We ran PBEsol on Si: silicon with 3 Si and 1 H added, in charge state +1, structure ba0671 and found that its E_rel (start = 0) is 3.35 eV.